wurtzite InP (P6₃mc), under uniaxial strain of -2.4% in the [11-20] direction / DFT (r2SCAN) / lowest optical phonon at the zone centre (negative if imaginary) 52.63 cm⁻¹
Sc₃Co₂Ga (P4/mmm), under uniaxial strain of -1.2% in the [001] direction / hybrid DFT (HSE06) / lowest optical phonon at the zone centre (negative if imaginary) 118.0 cm⁻¹
Sr₂PtSe (R-3m) / DFT (r2SCAN) (remark: doubtful: two programs disagree under PBEsol) / density 6.225 g/cm³
Mg₄LaCd (P4/mmm) / LDA (VWN) / computed band gap 0.00 eV